PBEsol run on Si5C (space group I-4m2), (100) surface, 7.1 Å film, hydrogen-capped finished: ionization energy = 4.0 eV
WC run on Cd2SeTe (space group P3m1), (11-20) surface, 11.3 Å film finished: ionization energy = 5.2 eV
PBEsol run on wurtzite gallium phosphide (10-10), thickness t = 10.0 Å finished: ionization energy = 5.2 eV; vs measured: GaP (F-43m): ionisation energy = 5.83 eV (photothreshold)
PBE run on AlGaSe3 (010) (space group #9), thickness t = 10.3 Å finished: ionization energy = 6.0 eV
LDA run on tetragonal silicon disulfide (110), thickness t = 7.8 Å finished: ionization energy = 6.9 eV
PBEsol run on Sn2STe (010) (space group #8), thickness t = 4.3 Å finished: ionization energy = 4.8 eV
PW91 run on cubic magnesium germanide (111), thickness t = 7.3 Å finished: ionization energy = 3.4 eV
PBE run on AlGaO3 (0001) (space group #148), thickness t = 17.7 Å finished: ionization energy = 6.6 eV
HSE06@PBE run on MoSeS (molybdenum sulfide selenide) (space group #12), nanosheet, 1 layer thick finished: ionization energy = 5.7 eV
PBEsol+D3 run on SnGeO4 (space group I41md), (110) surface, 9.4 Å film finished: ionization energy = 8.0 eV
r2SCAN+D3(BJ)-ATM run on BiSbS3 (space group P21/m), sheet, 3 layers finished: ionization energy = 6.0 eV
PBEsol run on PtSnSe4, nanosheet finished: ionization energy = 5.4 eV